## BaPd2Al5 [Immm], (010) surface, 7.3 Å film
HSE06 hybrid DFT results
remark: doubtful: it includes the strain energy of another functional's geometry
surface energy per unit area: 1.17 J m-2

## monoclinic Pd<sub>5</sub>AuAl<sub>6</sub> [P2/m]
HSE06 hybrid DFT results
remark: doubtful: it includes the strain energy of another functional's geometry
formation enthalpy: -0.93 eV/atom

## double perovskite La<sub>2</sub>CoPtO<sub>6</sub>, (0 1 0) surface, 5.8 Å film
HSE06 hybrid DFT results
calculated E<sub>g</sub>: 1.07 eV

## orthorhombic Ba<sub>5</sub>Sn<sub>2</sub>Bi [Fmmm], Pb<sub>Bi</sub> center, 1 in 4
r2SCAN meta-GGA results
unit cell dimension a: 12.96 angstrom
b-axis length: 12.96 angstrom
unit-cell parameter c: 16.78 angstrom
average distance from the dopant site to its 10 nearest neighbors: 3.869 angstrom
lattice volume change on a per-atom basis: 0.451 %

## CuPSe [Pnma]
GGA-PBEsol results
density of states within about 0.4 eV of the Fermi energy: 0.214 states/eV per atom

## tetragonal Y<sub>4</sub>RuCu<sub>3</sub> [P4/mmm]
r²SCAN+SOC results
calculated E<sub>g</sub>: 0.00 eV

## trigonal CoCuSnBi [P3m1], (11-20) surface, 6.1 Å film
r2SCAN meta-GGA results
average nearest-neighbour interatomic distance: 2.537 angstrom
separation of the film's two opposite outermost atomic planes: 4.374 angstrom
minimum atomic pair distance r<sub>min</sub>: 2.481 angstrom

## orthorhombic ordered Pt<sub>3</sub>Ge<sub>1.5</sub>Si<sub>0.5</sub> [Amm2], (0 1 0) surface, 3.5 Å film
r2SCAN meta-GGA results
surface energy per unit area: 0.85 J m-2